formula; symmetry; system; method; remark; isotropic hyperfine coupling constant of ¹⁷⁷Hf [MHz]; ¹⁷⁷Hf anisotropic hyperfine parameter b (A∥ = a + 2b) [MHz]
HfZrO4; Pc; Ti on Hf's site next to interstitial H, polar orthorhombic phase, Hf and Zr in alternate (001) planes, charge -3, spin 1, about C1 symmetry, nucleus: Hf with 7 O at 2.04 to 2.28 Å, 3.53 Å from the atom with the most spin; r2SCAN on HSE06 geometries; "hardly checked against measurements for such a metal; the isotropic part lacks core polarization"; 2.18; 0.14
polar orthorhombic HfO2; Pca21; yttrium dopant on a hafnium site complexed with a carbon dopant on an oxygen site, charge 0, spin 1/2, on the O site with 4 Hf at a mean 2.18 Å, about C1 symmetry, nucleus: Hf with 7 O at 1.99 to 2.26 Å, 4.54 Å from the atom with the most spin; HSE06; "the electron may be partly the host's own; the isotropic part lacks core polarization"; 10.0; 0.88
α-Al2O3; R-3c; F on O's site next to Hf on Al's site, charge +1, spin 1/2, about C1 symmetry, nucleus: Hf with 5 O at 1.99 to 2.12 Å and 1 F at 2.10 Å, part of the defect and with the most spin; DD-PBE0 on HSE06 geometries; "hardly checked against measurements for such a metal; the orbital term is left out, and may be large; the isotropic part lacks core polarization"; 0.94; -15.5
tetragonal HfSiO4; I41/amd; aluminum dopant on a silicon site complexed with an aluminum dopant on a silicon site, charge -1, spin 1/2, about Cs symmetry, nucleus: Hf with 8 O at 2.09 to 2.33 Å, 2.33 Å from the atom with the most spin; DD-PBE0 on HSE06 geometries; "this charge is never the stable one; the isotropic part lacks core polarization"; -10.6; -0.52